DFT results

Compound	Symmetry	Theory	Remark	Result
Ag2AuTe3	Immm, #71	DFT-r2SCAN	-	plasma frequency 5.89 eV; Fermi-surface rms average of vF 8.24 ×10⁵ m/s; resistivity–mean free path product (ρλ) 12.1 ×10⁻¹⁶ Ω m²; plasma frequency along the direction where it is lowest 5.08 eV; max. plasma freq. 6.50 eV; ρλ along the most favorable axis 10.2 ×10⁻¹⁶ Ω m²
CrVO3	P1	r2SCAN+U shifted to the HSE06 gap	-	refractive index n (λ → ∞) 2.33; electronic contribution to the dielectric constant 5.42; index of refraction at 589 nm 2.46; double refraction at long wavelengths 0.042; birefringence at 589 nm 0.061; absorption threshold for vertical transitions at α = 1 μm⁻¹ 2.63 eV
U4RhGa12	Im-3m	DFT-r2SCAN	-	average volume per atom 18.7 Å³/atom
CaPt2SnSi	P4/nmm, #129	DFT-r2SCAN	-	elastic shear modulus 34.6 GPa; Young's modulus 94.6 GPa; Poisson ratio 0.37; ρ 9.80 g cm⁻³; bulk modulus 117 GPa; elastic anisotropy (universal index) 0.45
MnTi2Te4	C2/m, #12	r2SCAN with spin–orbit coupling	-	magnetic anisotropy energy density 0.33 MJ/m³; MCA energy 0.12 meV per magnetic atom; spin magnetization μ₀M 0.19 T
Pm3OSF5	Pm	DFT-r2SCAN	4f levels left out	convex hull distance ΔE_hull 0.0 meV per atom; ρ 6.29 g cm⁻³
CuInTiS4	Imma	DFT-HSE06	-	theoretical electronic band gap 0.58 eV
CsNa2Au3Sb2	R-3m, #166	r2SCAN+rVV10	-	Cs 5p orbital occupancy per atom 6.0; mean energy of the filled cesium 5p states measured from the valence band edge -9.21 eV; Au 5d orbital occupancy per atom 9.8; mean energy of the filled gold 5d states measured from the valence band edge -4.29 eV; Sb 5s orbital occupancy per atom 1.7; mean energy of the filled antimony 5s states measured from the valence band edge -9.12 eV
CaTaNbIr2	I-4m2, #119	DFT-r2SCAN	-	optical absorption per unit volume of a small spherical particle in water between 400 and 700 nm 13 μm²/μm³; optical absorption per unit volume of a small spherical particle in water between 700 and 1350 nm 7.5 μm²/μm³
C32H22O2	P-1, #2	DFT-HSE06	-	theoretical electronic band gap 1.94 eV
Ni12InSb3	P4/mmm, #123	DFT-r2SCAN	-	Ni 3d partial density of states at the Fermi level per eV per Ni atom 0.56; In 5s partial density of states at the Fermi level per eV per In atom 0.011; In 5p partial density of states at the Fermi level per eV per In atom 0.12; Sb 5s partial density of states at the Fermi level per eV per Sb atom 0.012; Sb 5p partial density of states at the Fermi level per eV per Sb atom 0.38
Hf2Ir	Fd-3m, #227	DFT-r2SCAN	-	B0 167 GPa
MnNbPdSe4	Cm, #8	DFT-r2SCAN	-	C46 -6.9 GPa
La8Co2C	C2/m, #12	DFT-r2SCAN	-	La–Co nearest-neighbor distance 2.59 angstrom; La–C nearest-neighbor distance 2.60 angstrom
CaTiIr2Ge	I-4m2, #119	DFT-r2SCAN	-	real part of the dielectric function at 633 nm 11; ε2 at 633 nm 13
Mn3Ru4Ga	Pmmm, #47	DFT-r2SCAN	-	CIELAB lightness 80; a* 1; CIE 1976 b* coordinate -2; CIELAB chroma 3
GeSb4S7	P21/m, #11	DFT-r2SCAN	-	r²SCAN bandgap excluding SOC 1.26 eV
Zn2(HPO3)2·5H2O	P-1, #2	DFT-HSE06	-	theoretical direct band gap 7.11 eV; theoretical fundamental gap including spin–orbit effects 7.07 eV
La10Ga5Br4	I4/mcm, #140	r2SCAN+rVV10	-	saturation magnetic polarisation Js 0.005 T; Fermi-level spin polarization 10 %
CoGeTeO6	P-31c, #163	r2SCAN+U	-	average spin moment per Co atom including induced moments 3 Bohr magnetons
Cs2YbBr4	I4/mmm, #139	r2SCAN shifted to the HSE06 gap with spin–orbit coupling	-	n⊥c (λ = 589 nm) 1.77; n (E ∥ c, λ = 589 nm) 1.71
La2CoC4	Ibam	DFT-r2SCAN	-	average volume per atom 15.1 Å³/atom
Ra2La2Cu2Ti2O11	P4/mmm	DFT-HSE06	-	theoretical direct band gap 3.04 eV; theoretical fundamental gap including spin–orbit effects 2.54 eV
Na2(SH)I	P21/m, #11	DFT-r2SCAN	-	C44 10.4 GPa; C55 12.1 GPa; C66 10.7 GPa; C15 -1.9 GPa; C25 0.2 GPa; C35 0.4 GPa
CrMnRhGe	F-43m	DFT-r2SCAN	-	Ge 4s orbital occupancy per atom 1.4; normalized first moment of the occupied Ge 4s projected density of states about EF -10.23 eV; Ge 4p orbital occupancy per atom 3.1; normalized first moment of the occupied Ge 4p projected density of states about EF -4.73 eV
LaMgPt4Ga2	R-3m	DFT-r2SCAN	-	theoretical electronic band gap 0.00 eV
Ca2YHfP4	P2/m, #10	DFT-r2SCAN	-	CIELAB lightness 66; a* -2; CIE 1976 b* coordinate 4; CIELAB chroma 5
Ag3CuS2	R-3m	r2SCAN+rVV10	-	electron effective mass m* 0.41 m₀
Ti6Ni5Cu	P-1, #2	DFT-r2SCAN	-	Ti 3d orbital occupancy per atom 3.0; normalized first moment of the occupied Ti 3d projected density of states about EF -2.04 eV; Ni 3d orbital occupancy per atom 8.8; normalized first moment of the occupied Ni 3d projected density of states about EF -2.45 eV; Cu 3d orbital occupancy per atom 9.6; normalized first moment of the occupied Cu 3d projected density of states about EF -3.60 eV
ordered Hf0.25Ti0.75P	P3m1, #156	DFT-r2SCAN	-	Fermi-level DOS including spin-orbit effects 0.37 per eV per atom; cohesive energy with SOC 5.53 eV atom⁻¹
MgMnF6	R-3	r2SCAN+U	-	T_Curie 1.9 K; molecular-field ordering temperature 2.4 K; paramagnetic Curie–Weiss temperature 2.4 K; magnon bandwidth W 0.62 meV; spin-wave stiffness 1.8 meV Å²; exchange constant A 0.02 pJ/m
Zr5NbRu4	P4/mmm	DFT-r2SCAN	-	electronic density of states at the Fermi level N(EF) 0.45 per eV per atom